scandium sesquitelluride [Immm] | r2SCAN+rVV10 | closest Sc–Te contact distance 2.90 Å
AgGe4IrLa2 [Amm2] | r2SCAN | closest Ir–Ge contact distance 2.42 Å | closest Ag–Ge contact distance 2.49 Å | closest La–Ge contact distance 3.25 Å | closest La–Ag contact distance 3.31 Å
AuHf4N3 [P6_3/mmc] | r2SCAN | closest Hf–N contact distance 2.24 Å | closest Au–Hf contact distance 2.90 Å
AuLa3Pt8 [R3m] | r2SCAN | Pt–Pt nearest-neighbor distance 2.71 Å | closest La–Pt contact distance 3.05 Å | closest Pt–Au contact distance 3.08 Å